Simulation summary

According to DFT-PBEsol, Ag₂InAuSn₂ (space group P4̄m2, tetragonal) has a near-Fermi-level density of states (DOS, window half-width ≈ 0.2 eV) of 0.374 states/eV per atom.
At the DFT-r2SCAN level, Ta₂WMoN₄ (space group Amm2, orthorhombic) shows a near-Fermi-level density of states (DOS, window half-width ≈ 0.2 eV) of 0.392 states/eV per atom.
At the SCAN level, Y₃IrNi₂Al₃ (space group P6̄2m, hexagonal) (keeping the Y₃IrPd₂Al₃ lattice) shows a near-Fermi-level density of states (DOS, window half-width ≈ 0.2 eV) of 0.760 states/eV per atom.
At the MS1 level, HfNbSi₂As₂ (space group P4mm, tetragonal) shows a near-Fermi-level density of states (DOS, window half-width ≈ 0.2 eV) of 0.240 states/eV per atom.
According to DFT-HSE06, Zr₂S (space group P3̄m1, trigonal) has a near-Fermi-level density of states (DOS, window half-width ≈ 0.2 eV) of 0.270 states/eV per atom and an average electron speed at the Fermi level of 4.727 10⁵ m/s.
At the DFT-r2SCAN level, Fe₂NiPd (space group Cmmm, orthorhombic) (keeping the Fe₂PtPd lattice) shows a near-Fermi-level density of states (DOS, window half-width ≈ 0.2 eV) of 0.722 states/eV per atom, an average electron speed at the Fermi level of 4.105 10⁵ m/s, a spin polarization near EF of -65.49 % and a maximum atom-resolved spin moment of 3.265 μ_B.
At the DFT-PBEsol level, FeCo2Mg4 (space group I4/mmm) (on the lattice of FeCo2Al4) shows a near-Fermi-level density of states (DOS, window half-width ≈ 0.2 eV) of 0.988 states/eV per atom, a spin polarization near EF of -74.62 % and a maximum atom-resolved spin moment of 1.659 μ_B.
At the OFR2 level, Ti2Pt2Ni2InAl (space group P-4m2) (+1% uniaxial strain along [001], other dimensions held) shows a near-Fermi-level density of states (DOS, window half-width ≈ 0.2 eV) of 0.798 states/eV per atom.